First-principles data

r²SCAN predicts that an O atom (bonded to 1 In and 3 Zn; 3.04 Å from the defect) at interstitial H (charge -1; as H on metal; nearest metals Zn at 1.7 Å, In at 2.1 Å, Zn at 2.9 Å, In at 2.9 Å and Ga at 3.3 Å) in low-density a-InGaZnO4 (ρ = 4.75 g/cm³) (remark: such values missed their lab check; a learned potential made the glass; usually not the lowest form at this charge) has a C_Q (e²qQ/h) of ¹⁷O of 3.78 MHz and an EFG tensor asymmetry of 0.14.